1. sublimation 1/3 Ag3(C5BrF6N2)3(s) → AgBrC5F6N2(g) (C5BrF6N2 has SMILES FC(F)(F)c1n[n-]c(C(F)(F)F)c1Br), crystalline molecular solid, Pbca phase, Z = 8 per primitive cell: r2SCAN-D4//rev-vdW-DF2 (remark: the same calculation in rev-vdW-DF2 missed its lab check on differences between like compounds) electronic energy change on sublimation (no vibrational terms) 268.8 kJ/mol, latent heat of sublimation at 298 K, estimated by subtracting 2RT from the static energy 263.9 kJ/mol